Computed values

SrCoGe2O6 (C2/c) by r²SCAN → electron effective mass m* 0.49 m0
Pt$_{3}$Rh$_{2}$V$_{3}$ (#6) by r²SCAN → calculated E$_{g}$ 0.00 eV
PrCo2B2 (I4/mmm) by PBEsol+SOC → calculated E$_{g}$ 0.00 eV
ZnCd$_{5}$Se$_{3}$Te$_{3}$ (#156), substitutional Sb on the Te site (Sb$_{Te}$) (site 2 of 3), site fraction 1/9 by r²SCAN → lattice parameter a 4.410 Å, lattice constant c 21.97 Å, average of the 4 shortest interatomic distances from the doping site 2.656 Å, relative variation of the volume per atom -0.181 %
Ga$_{5}$InP$_{6}$ (#115), neutral In on the Ga site (In$_{Ga}$) (site 3 of 3), 24-atom supercell, referenced to the pure elements by GGA-PBEsol → E$_{f}$ 0.55 eV
CsAgSnCl6 (P312) by GGA-PBEsol → lattice parameter a 6.775 Å, lattice constant c 7.566 Å, density 3.159 g/cm^3, mean NN distance 2.594 Å, minimum interatomic distance 2.457 Å
Fe5Pt4Pd (P4/mmm), (110) surface, 7.6 Å film by HSE (remark: doubtful: it includes the strain energy of another functional's geometry) → γ$_{surf}$ 1.93 J/m2
AlAgSiSe$_{4}$ (#82) by r2SCAN+D3(BJ) → harmonic average of the effective mass of holes over crystal directions 0.913 m0
AlMn$_{2}$Ti (#225), substitutional In on the Al site (In$_{Al}$), site fraction 1/8 by GGA-PBEsol (remark: doubtful) → lattice parameter a 5.909 Å, average of the 8 shortest interatomic distances from the doping site 2.618 Å, relative variation of the volume per atom 1.509 %
CuLa$_{6}$Se$_{5}$ (#12) by HSEsol → electronic density of states near the Fermi level (within about 0.4 eV) 0.478 states/eV per atom
BiSrLi (#62) by HSE → volume 28.9 Å3/atom
AgMgCl$_{3}$ (#11) by B1WC → calculated maximum gap around the Fermi energy 4.151 eV, calculated ε(lowest unoccupied) − ε(highest occupied) 4.151 eV
InRuLa (#189) by GGA-PBEsol → ΔH$_{f}$ -0.31 eV per atom
InZnAsSe (11-20) surface (#160), 16.7 Å slab by DFT-LDA (remark: doubtful: it includes the strain energy of another functional's geometry) → γ$_{surf}$ 0.58 J/m2
AgCrTiS4 (I212121), neutral Ag-on-Cr antisite, 28-atom cell by r²SCAN (remark: doubtful: the moment doesn't fit the electron count, so bands are partly filled on this k-mesh) → M$_{tot}$ per cell 8.513 μB, largest atomic spin magnetic moment 2.885 μB
RuOsP$_{4}$ (1 1 0) surface (#10), 7.5 Å slab by HSEsol+SOC (remark: doubtful: it includes the strain energy of another functional's geometry) → γ$_{surf}$ 2.04 J/m2